Simulation summary

Formula & Space group & System & experiment & Functional & Result \\
\hline
Mg2Sc2Co & I4/mmm & at 8 GPa & - & LAK & total magnetic moment per atom 0.2 Bohr magnetons per atom \\
Co6Ir3MoNb2 & Pmmm, orthorhombic & under biaxial strain of +2.4% in the (001) plane, other dimensions fixed & - & r2SCAN meta-GGA & computed energy gap 0.0 eV \\
NaIn3As2Se2 & P-4m2 & on the lattice of CuIn3As2Se2 & - & PBE0 & computed direct gap E_g,dir 2.191 eV \\
Pb5Se6Sr & C2/m, monoclinic & in the unit cell of SrCa5Se6 & - & HSE12 & computed energy gap 1.3 eV \\
ordered Ga0.8Al0.2P0.4As0.6 & Imm2, orthorhombic & -2.4% biaxial strain parallel to (010) & - & HSE06 hybrid DFT & computed direct gap E_g,dir 1.703 eV; median of the optical transition energies 5.284 eV \\
AlCd4Hf5 & P4/mmm, tetragonal & - & - & HSE06 hybrid DFT & V/N 21 Å3/atom \\
ordered Hg0.2Zn0.8S0.6Se0.4 & Imm2, orthorhombic & - & - & vdW-DF-cx & computed energy gap 1.1 eV \\
stannite-type Cu2GeS4Zn & - & - & a = 5.342, c = 10.513 Å (stannite, 300 K), density = 4.354 g/cm³ (stannite, 300 K, X-ray) & HSE06 hybrid DFT & a 5.302 Å; cell length c 10.73 Å; ρ 4.331 g/cm^3; mean nearest-neighbour (NN) spacing 2.272 Å; smallest first-neighbour distance of copper 2.309 Å; maximum distance from Cu to its first-shell neighbors 2.309 Å \\
MgPb3Se2Te2 & R3m, rhombohedral & -1% biaxial strain parallel to (10-10) & - & DFT (PBEsol) & computed energy gap 0.4 eV \\
C6Si2V3W & P3m1, trigonal & in the unit cell of Nb3WSi2C6 & - & DFT-LDA & density of states N(E) averaged over approximately E_F ± 0.4 eV 0.646 states/eV per atom \\
OTi2Zr2 & P4/mmm, tetragonal & under biaxial strain of +1.6% in the (110) plane, other dimensions fixed & - & LAK & density of states N(E) averaged over approximately E_F ± 0.2 eV 0.914 states/eV per atom; strain energy 7.873 meV per atom; mean in-plane normal stress in the tension-positive convention 4.845 GPa \\
MoNi2Ru3 & Amm2, orthorhombic & +2% [100] uniaxial strain & - & MACE-MPA-0 (machine-learned potential) & V/N 13 Å3/atom \\
Al3CNb5 & P63/mcm, hexagonal & - & - & BEEF-vdW & density of states N(E) averaged over approximately E_F ± 0.4 eV 0.557 states/eV per atom \\
HfIr3 & Pm-3m & at 2 GPa & - & BEEF-vdW & density of states N(E) averaged over approximately E_F ± 0.2 eV 0.739 states/eV per atom; average v_F 4.732 10⁵ m/s; VRH shear modulus G 157.1 GPa; Young's modulus E in the Hill approximation 396.6 GPa; second-order elastic constant C11 414.7 GPa; second-order elastic constant C12 210.1 GPa \\
GaLaPd2 & P63/mmc, hexagonal & - & - & BEEF-vdW & V/N 21 Å3/atom \\
SSb4Sc5 & I4/m, tetragonal & - & - & HSEsol & V/N 23 Å3/atom \\